Crystal & Space group & Case & Method & Remark & Ionization energy [eV] \\
\hline
TiSn3S7Se & - & neutral Sn vacancy (next to 5 S and 1 Se) in a sheet, 36-atom cell & HSE03 & doubtful & 6.23 \\
Ca$_2$PbO$_4$ (dicalcium lead tetraoxide) & Pbam & (010) surface plane, 19.8 Å slab & PBE+D3 & - & 4.91 \\
LuF$_3$ (lutetium(III) fluoride) & P-3m1 & (10-10) surface plane, 16.5 Å slab & HSE06@PBE & - & 11.41 \\
SeTeW & P-3m1 & two-dimensional structure, 3-layer & PBE+D3(BJ) & doubtful & 4.75 \\
(11-20)-oriented AlIn$_3$P$_4$ surface & P3m1 & 10.2 Å slab & WC & - & 5.39 \\
(010)-oriented GeSiSn surface & Cm & 4.2 Å slab, dangling bonds saturated with H & DFT-PBEsol & - & 4.95 \\
(11-20)-oriented GeSSnTe surface & R3m & 8.3 Å slab & HSE06@PBE & - & 5.15 \\
rock-salt LiCl & Fm-3m & (001) surface, 15.4 Å film & PBE+D3 & - & 6.94 \\